{"formula": "Ti4CN3", "sg": "Pm-3m", "xc": "DFT (PBEsol)", "density [g/cm3]": 5.406, "average distance from each atom to its closest neighbor [Å]": 2.112, "unit-cell parameter a [Å]": 4.225, "mean separation ⟨d⟩ between carbon and its 6 closest neighbors [Å]": 2.112, "mean separation ⟨d⟩ between nitrogen and its 6 closest neighbors [Å]": 2.112}
{"formula": "ZrVC2", "sg": "P4/mmm, no. 123", "xc": "r2SCAN meta-GGA", "remark": "without LO-TO splitting", "top zone-centre optical mode [cm-1]": 729}